Calculated properties

Si–O bond cleavage in the gallium silicate cluster model SiF$_3$–OGa(OH)$_2$(H$_2$O) by F⁻ in aqueous solution (microsolvated by 3 extra waters, 1 mol/L etchant, associative route) was studied in ωB97M-V/SMD//B3LYP-D4 (remark: this method missed its lab check; includes the metal's uptake of water; the metal may hold too few waters; forms with a further bridge, which can be much lower, were left out), where its Gibbs free energy of association of the separated reactants into the reactant complex at 25 °C equals -8.2 kJ/mol, its free energy of the Si–F bond-forming transition state TS1 relative to the isolated reactants at 25 °C equals 4.9 kJ/mol, its ΔG for forming the first intermediate, an adduct, from the separate reactants at 25 °C equals -33.9 kJ/mol, its relative Gibbs energy of TS2 (hydrogen transfer, 25 °C, separated reactants as zero) equals -19.7 kJ/mol, its G$_{rel}$ of intermediate 2 (adduct, 25 °C, reference: reactants at infinite separation) equals -27.9 kJ/mol and its G$_{rel}$ of the 3rd TS (Si-O bond-forming step, T = 25 °C, zero at separated reactants) equals -10.7 kJ/mol.
Within rev-vdW-DF2 with HSE06 band edges, the point defect Sr$_\text{Zn}$ in zinc-blende ZnSe (space group F-43m, no. 216) (μ$_i$ = μ$_i$(pure element) for every species) (remark: not converged with the cell's size; not checked against measurements) is found to have a formation energy with the Fermi level at midgap of -0.79 eV and a stable charge state q at midgap E$_F$ of 0.00 e.
P on Ga's site in GaAl7N8 (space group Cm) (an ordered alloy) was studied in DD-RSH-CAM, where its lowest stable net charge equals -2 e.
Within RPBE on r2SCAN geometries, Ir impurity in Ru (ruthenium) (space group P6$_3$/mmc, no. 194) (remark: the same calculation in r2SCAN missed its lab check on differences between solutes) is found to have an activation energy for vacancy-mediated diffusion at equilibrium, referenced to the most stable site of 4.91 eV.
Si on Al's site next to Y on Al's site in wurtzite AlN (space group P63mc) (charge -1) was studied in r2SCAN (remark: such values missed their lab check), where its N 1s XPS binding energy shift from the pristine host (initial-state approximation, one atom 3.4 Å away from the defect center) equals -0.79 eV, its N 1s XPS binding energy shift from the pristine host (initial-state approximation, one atom 3.5 Å away from the defect center) equals -1.11 eV and its N 1s XPS binding energy shift from the pristine host (initial-state approximation, one atom 4.3 Å away from the defect center) equals -0.62 eV.
Within ωB97M-V//ωB97X-D3(BJ), gaseous ScCp2(SH) (name: bis(cyclopentadienyl)(sulfanyl)scandium) (remark: not checked against measurements) is found to have an IE_v of 8.51 eV, an adiabatic ionization energy of 7.90 eV, an electron affinity at the fixed neutral geometry of 0.32 eV, an adiabatic EA of 0.60 eV and a first VDE of the corresponding monoanion of 0.61 eV.
ZrN (zirconium nitride) (space group Fm-3m, no. 225) (tensile axis [100], superimposed isotropic tension held at 2 GPa, remaining stresses relaxed, with the hydrostatically expanded crystal as the stress and strain reference) was studied in r2SCAN, where its stiffness of the softest long-wavelength acoustic mode at a tensile strain of 5% equals 107.8 GPa and its stiffness of the softest long-wavelength acoustic mode at a tensile strain of 7.5% equals 93.9 GPa.
Within LAK on r2SCAN geometries, an In atom (bonded to 6 O; 3.84 Å from the defect) at an O vacancy with one H 3.9 Å away (charge -1; as H on metal; the missing O was bonded to 1 In, 2 Ga and 1 Zn; the metals nearest to the vacant site are Ga at 1.8 Å, In at 2.0 Å, In at 2.2 Å, Zn at 2.5 Å and In at 3.2 Å) in amorphous In-Ga-Zn-O (In:Ga:Zn = 1:2:1) (remark: such values missed their lab check, which had only other elements; a learned potential made the glass; the structure isn't a minimum in HSE06; metals trap two of the electrons, and in HSE06 such forms are almost never as stable as charge +1) is found to have a QCC C_Q for In-115 of 124 MHz.
Interstitial W in NbSi2 (space group P6222) was studied in RPBE on r2SCAN geometries (remark: not checked against measurements), where its heat of solution of W from bulk tungsten equals 4.97 eV.
gaseous Pt(CO)3(CNMe) (name: tricarbonyl(methyl isocyanide)platinum) was studied in ωB97M-V without VV10//ωB97X-D3(BJ), where its permanent electric dipole moment equals 5.99 D.
The recoil ejection of Cl from the surface of chlorinated α-Al2O3(0001), with 5.1 terminal Cl and 5.1 bridging OH per nm² (PKA: outermost Cl with 1 Cl–Al bond to the surface, E$_{PKA}$ = 6.463 eV, direction: outward normal, cell: 1.37 nm², temperature: 0 K, one trajectory) was studied in r2SCAN molecular dynamics, where its largest force drawing Cl back toward the surface equals 3.24 eV/Å, its Cl height change z − z$_0$ at the peak restoring force equals 0.66 angstrom, its zenith angle of the direction of travel as the ejected Cl clears the surface equals 2 deg, its in-plane kinetic energy of Cl on leaving the surface equals 0.00 eV, its E$_{kin}$ of the slab at the instant the ejected Cl clears the surface equals 0.26 eV and its maximum displacement magnitude among slab atoms when the Cl recoil has just cleared the surface equals 0.43 angstrom.
A Zn atom (bonded to 4 O; 3.11 Å from the defect) at interstitial H (charge -1; as H on metal; nearest metals Ga at 1.6 Å, Zn at 2.5 Å, Zn at 3.0 Å, Zn at 3.1 Å and Zn at 3.2 Å) in amorphous ternary oxide containing gallium and zinc in a mole ratio of 2 to 1 was studied in r2SCAN (remark: not checked against measurements; a learned potential made the glass; usually not the lowest form at this charge; without the cell's charged background, about 0.2 eV higher per unit of positive charge; with the core hole its sign may differ), where its Zn 1s XPS binding energy shift (initial-state approximation) referenced to the mean of all Zn sites in the defect-free film equals 0.14 eV and its Zn 1s BE shift (initial state only, same atom, defective minus pristine) equals 0.04 eV.
Within r2SCAN+rVV10//rev-vdW-DF2, the reaction CuCl* → Cu* + Cl* on Al-terminated θ-CuAl2(001) precovered with 5.5 Cu per nm² (1.46 nm² cell) (remark: this method puts whole depositions too far uphill; an adsorbed state may be short-lived; the surface itself rearranges; the layer has a lower arrangement that the search missed) is found to have a reaction energy E$_{rxn}$, non-interacting separate adsorbates of -0.20 eV.
Pd on Hf's site in 1T-HfS2 (space group P-3m1) was studied in r2SCAN+rVV10 (remark: the spin is unsure), where its number of unpaired electrons (q = 0) equals 0.0.
An In atom (bonded to 6 O; 3.61 Å from the defect) at an O vacancy holding one H (charge -1; as H on metal; the missing O was bonded to 1 In, 1 Ga and 1 Zn; nearest metals In at 1.9 Å, Ga at 2.0 Å, Zn at 2.4 Å, In at 2.5 Å and Ga at 3.0 Å) in amorphous In-Ga-Zn oxide (In:Ga:Zn = 3:2:1) was studied in LAK on r2SCAN geometries (remark: such values missed their lab check, which had only other elements; a learned potential made the glass; it may ionize in a larger cell; metals trap two of the electrons, and in HSE06 such forms are almost never as stable as charge +1; includes a lasting rearrangement of the glass), where its QCC C_Q for In-115 equals 158 MHz.
An O atom (bonded to 4 In; 3.52 Å from the defect) at an O vacancy holding two H (charge +2; as one H on metal and a hydroxyl; the missing O was bonded to 2 In and 2 Zn; nearest metals Zn at 2.2 Å, In at 2.2 Å, Zn at 2.3 Å, In at 2.6 Å and In at 2.9 Å) in amorphous ternary oxide containing indium and zinc in a mole ratio of 2 to 1 was studied in HSE06 on r2SCAN geometries (remark: such values missed their lab check; a learned potential made the glass; includes a lasting rearrangement of the glass), where its nuclear quadrupole coupling constant C_Q of ¹⁷O equals 1.81 MHz.
An O atom (bonded to 2 Al at 1.70 to 1.71 Å with an angle of 137°; 6.1 Å from the defect's centre; 3.6 Å into the amorphous Al2O3 from the other interface) at an O vacancy (charge 0; 6.7 Å into the amorphous Al2O3 from the interface) in a stack of Al$_2$O$_3$ on (001)-oriented Si was studied in HSE06 (remark: one small model of the interface; includes a wider rearrangement of the stack), where its IAO-derived net atomic charge q(O) in the ground state equals -0.96 e.
Sb on Ta's site in TaSi2 (space group P6222) (rich limits set by the pure elements or spontaneous vacancies, ignoring other compounds) was studied in optB86b-vdW on r2SCAN geometries (remark: not checked against measurements), where its dissolution energy of Sb from bulk Sb (Ta-rich) equals 5.71 eV and its dissolution energy of Sb from bulk Sb (Si-rich) equals 4.34 eV.
the gas-phase protolysis Sn(NH2)Cl3 + NH3 → Sn(NH2)2Cl2 + HCl was studied in CCSD(T)//ωB97X-D3(BJ) (remark: the same calculation in ωB97M-V missed its lab check on activation energies; the saddle lies below the separated products; its basis overbinds saddles with such heavy atoms, so the barrier is probably too low), where its enthalpy barrier at 298 K with respect to the free reactants on the singlet potential energy surface equals 41.2 kJ/mol.
Within r2SCAN+rVV10, the band of the Si-H stretch of SiH bonded to three Si (one mode per cell) at the reacting site before the step Cl* + H* → HCl(g) (at neighbouring atoms of two dimers in one row (Si-Cl and Si-H)) on otherwise clean Si0.75Ge0.25(001)-2×1 (2.4 nm² cell) is found to have a mean length of the bonds involved in the stretch of 1.489 angstrom and a k$_∥$ (Cartesian, interatomic, along the bond) of 16.5 eV/Å².
The (B$_\text{Si}$ + K$_\text{i}$) complex in α-quartz silica (ground-state configuration in each charge state) was studied in HSEsol (remark: the supercell may bias an open shell's anisotropy; not checked against measurements), where its algebraically smallest eigenvalue of P$_{ij}$, the elastic dipole tensor, in the +1 charge state with E$_F$ at the valence-band edge (positive if the crystal expands) equals -3.2 eV, its P$_2$ (principal elastic dipole components ordered P$_1$ ≤ P$_2$ ≤ P$_3$, positive = expansive), q = +1, E$_F$ = E$_{VBM}$ equals 9.7 eV and its elastic dipole tensor, max. principal value (q = +1, E$_F$ at VBM, > 0 for expansion) equals 14.6 eV.
Within rev-vdW-DF2, Ni(CO)$_4$(ads) on (Ni,Si)-terminated NiSi(111) with CO(ads) already present at 6.9 nm⁻² (simulation cell of 1.16 nm² in the surface plane) (remark: the surface itself rearranges) is found to have a maximum Ni-C bond length within the adsorbate of 1.82 angstrom and a maximum C-O bond length within the adsorbate of 1.15 angstrom.
Al-substituted rutile TiO$_2$ (8-f.u. supercell, 2 Al_Ti, 1 oxygen vacancy) (most energetically favorable configuration examined, (101) film epitaxially constrained to the RuO$_2$ lattice, symmetry P1, ideal rutile parent-cell axes) was studied in LDA (remark: not checked against measurements; the film keeps a shear from its dopants' order), where its lattice parameter along the a axis equals 4.536 angstrom, its b equals 4.431 angstrom and its unit-cell edge length c equals 2.934 angstrom.
Within DD-RSH-CAM, the point defect K$_\text{Al}$ in ordered In$_{0.5}$Al$_{0.5}$P (space group P-4m2, no. 115) is found to have a K–P nearest-neighbour bond length for charge -2 of 2.89 angstrom and a magnitude of the K displacement from its lattice site for defect charge -2 of 0.73 angstrom.